DFT results

hybrid DFT (HSE06) gives a regular Ga atom (as a self-trapping site) near the interface of amorphous SiO2 on amorphous InGaZnO4 (5.4 Å into the amorphous InGaZnO4 from interface 1, at a site bonded to 4 O) (remark: one site in one model; shallow levels aren't counted) a Fermi-level-independent charge state in the band gap of amorphous InGaZnO₄ of 0.00 e.